Sc3As2Te (P-3m1, no. 164) was studied in PET-MAD-S 1.6 (machine-learned potential) (remark: without LO-TO splitting), where its highest Γ-point phonon frequency equals 240 cm⁻¹.
Fe3N8 (R-3m, no. 166) (magnetic configuration: parallel) was studied in DFT-r2SCAN, where its net spin moment equals 0.3 μB per atom.
Cu7Sn3 (C2/m, no. 12) (under uniaxial strain of +1.5% in the [001] direction) was studied in DFT (LDA), where its electronic density of states near the Fermi level (within about 0.2 eV) equals 0.303 states/eV per atom.
Within PBEsol+D3, KIBr2 (R-3m) is found to have a heat of formation of -1.4 eV atom⁻¹.
Ca2MnGe2O7 (P-421m, no. 113) was studied in DFT-r2SCAN, where its net spin moment equals 0.0 μB per atom.
Sc2Pd4ZnIn (R-3m, no. 166) ((11-20) in-plane biaxial strain of +1.5%, no out-of-plane cell relaxation) was studied in DFT-r2SCAN, where its electronic density of states near the Fermi level (within about 0.2 eV) equals 0.516 states/eV per atom, its strain energy equals 6.500 meV per atom and its ⟨σ_∥⟩ (tension positive) equals 4.103 GPa.
Ti2GaN (P63/mmc, no. 194) was studied in PET-OMat-S (machine-learned potential), where its atomic volume equals 13 Å³/atom.
Within SevenNet-0 (machine-learned potential), MoN (Pnma, no. 62) is found to have a Θ_D (elastic) of 604.9 K.
Al3NiPt (P3m1) was studied in DFT-PBEsol, where its elastic stiffness c33 equals 308.7 GPa, its elastic stiffness c44 equals 87.88 GPa, its isotropic Poisson ratio (VRH) equals 0.267, its v_L (polycrystal) equals 5.903 km s⁻¹, its transverse elastic wave velocity in the polycrystal equals 3.329 km s⁻¹ and its Θ_D (elastic) equals 449.8 K.
Within DFT-r2SCAN, YPt2Ge2 (P4/nmm, no. 129) (at 9 GPa) is found to have an atomic volume of 17 Å³/atom.
Cu5Zn4In (P4/mmm, no. 123) (under uniaxial strain of -1.6% in the [110] direction) was studied in r2SCAN+SOC, where its electronic density of states near the Fermi level (within about 0.2 eV) equals 0.217 states/eV per atom.
Within PET-OMat-S (machine-learned potential), Sr3In2SnGe (Imm2) is found to have a Hill shear modulus of 20.88 GPa, a Hill Young's modulus E_H of 52.34 GPa, an isotropic Poisson ratio (VRH) of 0.253, a v_L (polycrystal) of 3.586 km s⁻¹, a transverse elastic wave velocity in the polycrystal of 2.062 km s⁻¹ and a Θ_D (elastic) of 212.5 K.